Simulation summary

GaInAsSb (space group Ima2) | DFT (r2SCAN) | calculated electronic band gap 0.0 eV